[r²SCAN+rVV10] monoclinic SnTeS4 (space group P2/c, monoclinic): net magnetic moment μ = 0.0 μ_B/atom